Simulation summary

Q: What does GGA-PBEsol give for MgTe2 (Pnnm)?
A: The calculated direct gap Eg,dir is 0.635 eV.